First-principles data

- CrSiTe3, iron replacing chromium (FeCr) in a sheet, site fraction 1/6: HSEsol E_vac − E_CBM 4.58 eV